Calculated properties

When a neutral Sb vacancy in Rb2ZrSb2Te6 (C2/m) (Sb-rich) is calculated with r2SCAN+rVV10, the formation energy is 2.1 eV.
When a neutral vacancy on the Ag sublattice in Cs<sub>2</sub>AgVTeS<sub>3</sub> (Cc) (Ag-rich limit) is calculated with r2SCAN, the formation energy is 1.2 eV.
When a neutral O vacancy in MgW4O12 (P1) (O-rich) is calculated with r2SCAN+U, the formation energy is 4.4 eV.
When a neutral vacancy on the Ti sublattice in Ca<sub>12</sub>Ti<sub>11</sub>H<sub>2</sub>O<sub>33</sub> (P1) (Ti-rich limit) is calculated with r2SCAN+U, the formation energy is 2.2 eV.
When a neutral vacancy on the Te sublattice in alpha-MoTe<sub>2</sub> (Te-rich limit) is calculated with r2SCAN, the formation energy is 2.7 eV.
We ran r2SCAN+rVV10 on a neutral vacancy on the Zn sublattice in RbZnHTe (P2<sub>1</sub>/m) (Zn-rich limit) and found that its formation energy is 0.6 eV.
When a neutral vacancy on the Te sublattice in CdBeTe<sub>2</sub> (Pna2<sub>1</sub>) (Te-rich limit) is calculated with r2SCAN+rVV10, the formation energy is 3.0 eV.
We ran r2SCAN on a neutral Mg vacancy in MgZn2S3 (Cmc21) (Mg-rich) and found that its formation energy is 6.2 eV.
We ran r2SCAN on a neutral vacancy on the Fe sublattice in FePd<sub>5</sub> (Cmmm) (Fe-rich limit) and found that its formation energy is 1.9 eV.
We ran r2SCAN on a neutral vacancy on the Ag sublattice in Ag<sub>4</sub>HgGe<sub>2</sub>S<sub>7</sub> (Cc) (Ag-rich limit) and found that its formation energy is 0.9 eV.
We ran r2SCAN+rVV10 on a neutral vacancy on the Y sublattice in Y<sub>2</sub>MgPo<sub>4</sub> (Pnma) (Y-rich limit) and found that its formation energy is 5.3 eV.
We ran r2SCAN on a neutral N vacancy in Be2TiN2 (P63/mmc) (N-rich) and found that its formation energy is 4.9 eV.